compound, system, functional, remark, result
the gas-phase oxidative addition Rh(Me-amd)(CO)2 + H2O → RhH(Me-amd)(OH)(CO)2, "Me-amd: N,N'-dimethylacetamidinate", ωB97X-D3(BJ), "a species has a lower, rearranged form", distance in the product between the formerly bonded O and H atoms 2.57 Å; O–H Mayer bond order in the product (broken bond) 0.00; product Rh-O bond length (bond formed by the reaction) 2.00 Å; Mayer bond order of the product's new rhodium–oxygen bond 0.83; product Rh-H bond length (bond formed by the reaction) 1.56 Å; Mayer bond order of the product's new rhodium–hydrogen bond 0.87
gas-phase oxidative addition Ru(CH3)Cp(CO) + H2O → RuH(CH3)Cp(OH)(CO), -, ωB97X-D3(BJ), the path may end in a higher isomer of the product, distance in the product between the formerly bonded O and H atoms 3.31 Å; O–H Mayer bond order in the product (broken bond) 0.00; product Ru-O bond length (bond formed by the reaction) 2.03 Å; Mayer bond order of the product's new ruthenium–oxygen bond 0.82; product Ru-H bond length (bond formed by the reaction) 1.56 Å; Mayer bond order of the product's new ruthenium–hydrogen bond 0.78
gas-phase oxidative addition TaHCp2 + CH3OH → TaH2(CH3O)Cp2, -, ωB97X-D3(BJ), the path may end in a higher isomer of the product, distance in the product between the formerly bonded O and H atoms 3.49 Å; O–H Mayer bond order in the product (broken bond) 0.00; product Ta-O bond length (bond formed by the reaction) 2.02 Å; Mayer bond order of the product's new tantalum–oxygen bond 0.90; product Ta-H bond length (bond formed by the reaction) 1.73 Å; Mayer bond order of the product's new tantalum–hydrogen bond 0.86
reactant complex of the gas-phase oxidative addition Rh(EtCp) + CH3OH → RhH(CH3O)(EtCp), spin triplet, ωB97X-D3(BJ), -, r_O–H (bond cleaved in the reaction) 0.96 Å; MBO(O–H) for the bond broken during the reaction 0.96; rhodium–oxygen distance for the bond that the reaction forms 2.24 Å; Rh-O Mayer bond order (bond formed by the reaction) 0.20; rhodium–hydrogen distance for the bond that the reaction forms 2.76 Å; Rh-H Mayer bond order (bond formed by the reaction) 0.00